Simulation summary

When cubic Ti<sub>2</sub>MnRu (Fm-3m) is calculated with r²SCAN, the mean Bader effective charge Q<sub>B</sub> of Ti is 1.29 e, the mean Bader effective charge Q<sub>B</sub> of Mn is -0.68 e and the mean Bader effective charge Q<sub>B</sub> of Ru is -1.90 e.
We ran r²SCAN on monoclinic Er<sub>10</sub>Ru<sub>10</sub>C<sub>19</sub> (Cm) and found that its formation energy from the elements is -0.39 eV atom⁻¹.
We ran r2SCAN+rVV10 on CeYH2Cl4 (P-6m2) and found that its mean Bader basin volume V<sub>Bader</sub> of Ce is 18.1 Å^3, its mean Bader basin volume V<sub>Bader</sub> of Y is 13.8 Å^3, its mean Bader basin volume V<sub>Bader</sub> of H is 7.5 Å^3 and its mean Bader basin volume V<sub>Bader</sub> of Cl is 29.6 Å^3.
When rhombohedral CaGe(BO<sub>3</sub>)<sub>2</sub> (R-3) is calculated with r²SCAN, the minimum B–O interatomic distance is 1.38 Å, the minimum Ge–O interatomic distance is 1.89 Å and the minimum Ca–O interatomic distance is 2.37 Å.
We ran r²SCAN on monoclinic WMo (C2/m) and found that its interband ε<sub>2</sub> at 3 eV is 24 and its interband ε<sub>2</sub> at 5 eV is 26.
When orthorhombic MgAg<sub>3</sub>Au<sub>2</sub> (Cmmm) is calculated with r²SCAN, the reflectivity (450 nm) is 71 %, the reflectivity (550 nm) is 80 %, the reflectivity (633 nm) is 88 % and the reflectivity (650 nm) is 88 %.
We ran r2SCAN+rVV10 shifted to the HSE06 gap on NdTbBr5 (P21/m) and found that its zero-frequency electronic refractive index is 2.36, its optical permittivity ε<sub>opt</sub> is 5.56, its refractive index at a wavelength of 589 nm is 2.03, its optical birefringence (λ → ∞) is 0.342, its optical birefringence at 589 nm is 0.418 and its direct absorption edge (α = 1 μm⁻¹) is 1.09 eV.
When CsNa2Be6(BO3)5 (C2) is calculated with r2SCAN shifted to the HSE06 gap, the zero-frequency electronic refractive index is 1.54, the optical permittivity ε<sub>opt</sub> is 2.38, the refractive index at a wavelength of 589 nm is 1.55, the optical birefringence (λ → ∞) is 0.038, the optical birefringence at 589 nm is 0.040 and the reciprocal dispersive power is 78.
We ran r²SCAN on monoclinic Sr<sub>3</sub>Ca<sub>2</sub>Ag<sub>4</sub> (C2/m) and found that its interband ε<sub>2</sub> at 0.5 eV is 75, its interband ε<sub>2</sub> at 0.75 eV is 41, its interband ε<sub>2</sub> at 1 eV is 28, its interband ε<sub>2</sub> at 1.25 eV is 17, its interband ε<sub>2</sub> at 1.5 eV is 13 and its interband ε<sub>2</sub> at 2 eV is 7.1.
We ran r²SCAN on orthorhombic LaPdGa<sub>2</sub>Ge (Imm2) and found that its plasma frequency is 3.80 eV, its Fermi-surface rms average of v<sub>F</sub> is 6.69 ×10⁵ m/s, its electrical resistivity times electron MFP is 23.9 ×10⁻¹⁶ Ω m², its min. plasma freq. is 2.93 eV, its maximum plasma frequency is 4.25 eV and its resistivity scaling figure of merit ρλ for the best axis is 19.1 ×10⁻¹⁶ Ω m².
We ran r²SCAN on MgAg9Ga2 (P4/mmm) and found that its mean imaginary part of the interband dielectric function from 800 to 2500 nm is 35.
We ran r²SCAN on ScHf2Zn6 (P6/mmm) and found that its ρλ product along the least favorable axis is 17.2 ×10⁻¹⁶ Ω m².
When tetragonal YNb<sub>2</sub>Ru<sub>2</sub> (I4/mmm) is calculated with r²SCAN, the small-sphere absorption in water over the 400–700 nm range is 9.6 μm²/μm³ and the small-sphere absorption in water over the 700–1350 nm range is 6.0 μm²/μm³.
We ran r²SCAN on orthorhombic KNaGeO<sub>3</sub> (Pna2<sub>1</sub>) and found that its B/G is 1.88, its P-wave velocity V<sub>P</sub> is 4.98 km/s, its S-wave velocity V<sub>S</sub> is 2.78 km/s, its average sound velocity is 3.09 km/s, its T<sub>D</sub> is 377 K and its minimum phonon thermal conductivity is 0.98 W m⁻¹ K⁻¹.
We ran r²SCAN on cubic MnIr<sub>7</sub> (Fm-3m) and found that its interband ε<sub>2</sub> at 0.5 eV is 192, its interband ε<sub>2</sub> at 0.75 eV is 91, its interband ε<sub>2</sub> at 1 eV is 57, its interband ε<sub>2</sub> at 1.25 eV is 44, its interband ε<sub>2</sub> at 1.5 eV is 43 and its interband ε<sub>2</sub> at 2 eV is 30.
When tetragonal Pt<sub>5</sub>GeAs (P4/mmm) is calculated with r²SCAN, the reflectivity (450 nm) is 63 %, the reflectivity (550 nm) is 65 %, the reflectivity (633 nm) is 63 % and the reflectivity (650 nm) is 62 %.
When monoclinic PtGeSi (P2<sub>1</sub>/c) is calculated with r²SCAN, the density of states at the Fermi level is 0.38 per eV per atom.
We ran r²SCAN on K2TlVO4 (Pmmn) and found that its mean Bader basin volume V<sub>Bader</sub> of K is 19.5 Å^3, its mean Bader basin volume V<sub>Bader</sub> of Tl is 30.1 Å^3, its mean Bader basin volume V<sub>Bader</sub> of V is 7.5 Å^3 and its mean Bader basin volume V<sub>Bader</sub> of O is 17.6 Å^3.
We ran r²SCAN on K2ThF6 (Immm, No. 71) and found that its density of states effective mass for electrons is 15 m_e, its N<sub>c</sub> at 300 K is 1.5e+21 per cm³, its energy difference between the first and second conduction bands is 0.26 eV, its m<sub>h</sub>* is 11 m_e, its m<sub>dh</sub>* is 21 m_e and its 300 K effective density of valence-band states N<sub>V</sub> is 2.5e+21 per cm³.
When orthorhombic W<sub>2</sub>RhIr<sub>5</sub> (Amm2) is calculated with r²SCAN, the W 5d electron count per atom (filled states) is 4.8, the DOS-weighted average of E − E<sub>F</sub> over occupied W 5d states is -4.01 eV, the Rh 4d electron count per atom (filled states) is 8.2, the DOS-weighted average of E − E<sub>F</sub> over occupied Rh 4d states is -3.73 eV, the Ir 5d electron count per atom (filled states) is 7.8 and the DOS-weighted average of E − E<sub>F</sub> over occupied Ir 5d states is -4.17 eV.
When monoclinic Y<sub>6</sub>Te<sub>3</sub>Se<sub>2</sub>S (C2/m) is calculated with r2SCAN+rVV10, the wavelength at the reflectance minimum is 410 nm and the minimum reflectance of the dip is 17 %.
When trigonal BaCaZn<sub>2</sub>Ge<sub>2</sub> (P-3m1) is calculated with r²SCAN, the shear modulus G is 38.3 GPa, the Young modulus is 91.7 GPa, the Poisson's ratio is 0.20, the density is 5.15 g/cc, the inverse volume compressibility is 47.9 GPa and the elastic anisotropy index Aᵁ is 0.74.
When La2Pd5Sb3 (Cmc21) is calculated with r²SCAN, the density of states at the Fermi level is 0.40 per eV per atom.
When rhombohedral Sc<sub>3</sub>MnRh<sub>4</sub> (R-3m) is calculated with r²SCAN, the formation energy from the elements is -0.94 eV atom⁻¹.